Calculated properties

Compound  Space group  Theory  Mean atomic volume [Å3/atom]
InAl$_3$NAs$_3$  Pmm2, orthorhombic  GGA-PBEsol  19.9